Simulation summary

Within r²SCAN, KTi₂H₂F₁₁ in P1̄ is found to have a minimum hydrogen–fluorine bond distance d_min of 0.95 angstrom, a minimum titanium–fluorine bond distance d_min of 1.77 angstrom and a minimum potassium–fluorine bond distance d_min of 2.65 angstrom.

Within r²SCAN, TaGe₂ in I4/mmm is found to have a minimum tantalum–germanium bond distance d_min of 2.76 angstrom.

SeI₂Br₆ in C2/c was studied in r2SCAN+rVV10, where its minimum selenium–bromine bond distance d_min equals 2.36 angstrom and its minimum iodine–bromine bond distance d_min equals 2.66 angstrom.

Within r²SCAN, Ti₆CuBi₂ in P6̄2m is found to have a minimum titanium–copper bond distance d_min of 2.48 angstrom and a minimum titanium–bismuth bond distance d_min of 2.88 angstrom.

GaCr2V2S8 in Imm2 was studied in r²SCAN, where its minimum gallium–sulfur bond distance d_min equals 2.29 angstrom, its minimum vanadium–sulfur bond distance d_min equals 2.30 angstrom and its minimum chromium–sulfur bond distance d_min equals 2.34 angstrom.

NbFePt4 in C2/m was studied in r²SCAN, where its minimum iron–platinum bond distance d_min equals 2.75 angstrom, its minimum niobium–platinum bond distance d_min equals 2.75 angstrom and its smallest platinum–platinum separation d_min equals 2.75 angstrom.

RbNa(BH₄)₂ in P3m1 was studied in r²SCAN, where its minimum boron–hydrogen bond distance d_min equals 1.22 angstrom, its minimum sodium–hydrogen bond distance d_min equals 2.43 angstrom and its minimum rubidium–hydrogen bond distance d_min equals 2.78 angstrom.

Zr5Ge3O in P63/mcm was studied in r²SCAN, where its minimum zirconium–oxygen bond distance d_min equals 2.39 angstrom, its minimum zirconium–germanium bond distance d_min equals 2.79 angstrom and its smallest zirconium–zirconium separation d_min equals 2.81 angstrom.

Sr₂Mg₁₂Sn₇ in P6̄ was studied in r²SCAN, where its minimum magnesium–tin bond distance d_min equals 2.82 angstrom and its minimum strontium–tin bond distance d_min equals 3.54 angstrom.

Ti₂ZnN in R3̄m was studied in r²SCAN, where its minimum titanium–nitrogen bond distance d_min equals 2.07 angstrom and its minimum titanium–zinc bond distance d_min equals 2.79 angstrom.

Rb₃Ac₂US₆ in C2/m was studied in r2SCAN+rVV10, where its minimum uranium–sulfur bond distance d_min equals 2.88 angstrom, its minimum actinium–sulfur bond distance d_min equals 3.00 angstrom and its minimum rubidium–sulfur bond distance d_min equals 3.34 angstrom.

LaSF in Pnma was studied in r²SCAN, where its minimum lanthanum–fluorine bond distance d_min equals 2.44 angstrom and its minimum lanthanum–sulfur bond distance d_min equals 2.87 angstrom.

HfTiCo₂Ir₂Ga₂ in P4̄m2 was studied in r²SCAN, where its minimum cobalt–gallium bond distance d_min equals 2.60 angstrom, its minimum titanium–cobalt bond distance d_min equals 2.60 angstrom, its minimum iridium–gallium bond distance d_min equals 2.61 angstrom, its minimum titanium–iridium bond distance d_min equals 2.61 angstrom and its minimum hafnium–iridium bond distance d_min equals 2.68 angstrom.

Within r2SCAN+U, Ac₄Ni₃FeO₁₂ in P1̄ is found to have a minimum iron–oxygen bond distance d_min of 1.94 angstrom, a minimum nickel–oxygen bond distance d_min of 1.95 angstrom and a minimum actinium–oxygen bond distance d_min of 2.68 angstrom.

Within r²SCAN, K₅VO₄F₂ in Amm2 is found to have a minimum vanadium–oxygen bond distance d_min of 1.72 angstrom, a minimum potassium–oxygen bond distance d_min of 2.58 angstrom and a minimum potassium–fluorine bond distance d_min of 2.59 angstrom.

SrTi2Ir2 in I4/mmm was studied in r²SCAN, where its minimum titanium–iridium bond distance d_min equals 2.56 angstrom and its minimum strontium–iridium bond distance d_min equals 3.32 angstrom.